Within DD-PBE0 on HSE06 geometries, the complex formed by a magnesium atom occupying a zirconium lattice site and a carbon atom occupying an oxygen lattice site in m-ZrO2 (charge -1, spin 1/2, on the O site with 3 Zr at a mean 2.09 Å, about C1 symmetry, nucleus: O with 3 Zr at 2.04 to 2.13 Å, 2.81 Å from the atom with the most spin) (remark: this charge is never the stable one; the sign means little, as η is near 1) is found to have a ¹⁷O NQCC of 0.84 MHz.
polar orthorhombic HfO2 (space group Pca2_1) with 6.25% of the cations replaced by Mg and 12.5% by Nb (stress-free, one quasi-random Hf26Nb4Mg2O64 cell) was studied in hybrid DFT (HSE06), where its tr(ε^S)/3 (static, relative) equals 23.6, its static relative permittivity ε_r along the long axis a at constant strain equals 20.3, its ε_22^S (static) equals 25.3 and its ε_c at fixed strain (static, polar axis) equals 25.0.
An In atom (bonded to 5 O; 3.37 Å from the defect) at interstitial H (charge -1; as H on metal; nearest metals Ga at 1.6 Å, Zn at 2.7 Å, Ga at 3.1 Å, Ga at 3.2 Å and Zn at 3.3 Å) in amorphous 1:4:1 indium-gallium-zinc oxide was studied in HSE06 on r2SCAN geometries (remark: such values missed their lab check, which had only other elements; a learned potential made the glass; usually not the lowest form at this charge), where its C_Q(¹¹⁵In) equals 247 MHz.
Within PBEsol on HSE06 geometries, N on P's site next to a vacancy of In in zinc-blende InP (F-43m) (charge -2, spin 1/2, about Cs symmetry, nucleus: P with 4 In at 2.56 to 2.58 Å, 4.06 Å from the atom with the most spin, mean of 2 alike) is found to have a local spin population from Voronoi analysis of 0.045 electrons.